Calculated properties

monoclinic Ni3Cu5 (#10), +1.5% (010) biaxial strain, out-of-plane dimension fixed; PBE; energy difference ΔE with respect to the unstrained lattice: 5.303 meV atom⁻¹; average in-plane stress (tensile positive): 5.036 GPa
trigonal Bi6TeSe5 (#156), +2% (0001) biaxial strain, out-of-plane dimension fixed; PET-OMat-S+D3(BJ) (machine-learned potential); energy difference ΔE with respect to the unstrained lattice: 6.214 meV atom⁻¹; average in-plane stress (tensile positive): 1.644 GPa
MgZnO2 (Pm), -1% biaxial strain in the (010) plane; rigid-ion Morse (force field); energy difference ΔE with respect to the unstrained lattice: 0.906 meV atom⁻¹; average in-plane stress (tensile positive): -1.183 GPa
monoclinic Sc3Al2N5 (#12), biaxially strained by +3% in the (100) plane; r2SCAN (remark: doubtful: two programs disagree under PBEsol); energy difference ΔE with respect to the unstrained lattice: 25.96 meV atom⁻¹
Ruddlesden-Popper Sr2ZrO4, biaxially strained by -4.5% in the (001) plane; PET-OMat-S (machine-learned potential); energy difference ΔE with respect to the unstrained lattice: 56.67 meV atom⁻¹; average in-plane stress (tensile positive): -14.09 GPa
orthorhombic PZT 50/50 (#38), +2% strain applied along the [100] axis; SevenNet-l3i5 (machine-learned potential); energy difference ΔE with respect to the unstrained lattice: 1.853 meV atom⁻¹; σ_uniaxial (tensile > 0): 2.151 GPa
orthorhombic BST50 (#44), +1.5% (001) biaxial strain, out-of-plane dimension fixed; rigid-ion Morse (force field) (remark: doubtful); energy difference ΔE with respect to the unstrained lattice: 6.759 meV atom⁻¹; average in-plane stress (tensile positive): 5.588 GPa
rhombohedral Sr4PtO6 (#167), +2% strain applied along the [1-100] axis; SevenNet-0 (machine-learned potential); energy difference ΔE with respect to the unstrained lattice: 1.917 meV atom⁻¹; σ_uniaxial (tensile > 0): 1.989 GPa
monoclinic SnGe2Se3 (#8), biaxially strained by -1.6% in the (001) plane; PBE; energy difference ΔE with respect to the unstrained lattice: 2.632 meV atom⁻¹; average in-plane stress (tensile positive): -0.986 GPa
monoclinic scandium aluminate (#12), ε = -3% along [010], all other strain components zero; rigid-ion Morse (force field); energy difference ΔE with respect to the unstrained lattice: 10.71 meV atom⁻¹; σ_uniaxial (tensile > 0): -11.36 GPa
rhombohedral Bi2FeAlO6 (#146), biaxially strained by +1.5% in the (0001) plane; MACE-MPA-0 (machine-learned potential); energy difference ΔE with respect to the unstrained lattice: 5.185 meV atom⁻¹; average in-plane stress (tensile positive): 4.417 GPa
monoclinic Ge3Si3N8 (#6), -1% strain applied along the [001] axis; MACE-MPA-0 (machine-learned potential); energy difference ΔE with respect to the unstrained lattice: 0.890 meV atom⁻¹; σ_uniaxial (tensile > 0): -2.440 GPa
α-tellurium dioxide, biaxially strained by -1.6% in the (001) plane; PET-OMat-S (machine-learned potential); energy difference ΔE with respect to the unstrained lattice: 1.856 meV atom⁻¹; average in-plane stress (tensile positive): -1.211 GPa
monoclinic BaCaCd4Sb4 (#10), ε = +4.5% along [010], all other strain components zero; PET-OMat-S (machine-learned potential); energy difference ΔE with respect to the unstrained lattice: 12.10 meV atom⁻¹; σ_uniaxial (tensile > 0): 2.607 GPa
trigonal Ga2AlAs3 (#156), biaxially strained by -1.5% in the (0001) plane; r2SCAN+rVV10; energy difference ΔE with respect to the unstrained lattice: 5.713 meV atom⁻¹; average in-plane stress (tensile positive): -2.801 GPa
NbWMo2S8 (P3m1), +2% biaxial strain in the (0001) plane; PBE+D3(BJ); energy difference ΔE with respect to the unstrained lattice: 11.05 meV atom⁻¹; average in-plane stress (tensile positive): 5.122 GPa